Simulation summary

| Crystal | Symmetry | Method | Surface energy [J/m²] |
|---|---|---|---|
| Pd4Cu3Si(1 1 4) surface | I4/mmm | r2SCAN meta-GGA | 1.5 |
| YZr4N6(0 0 1) surface | Cmcm | r2SCAN meta-GGA | 1.8 |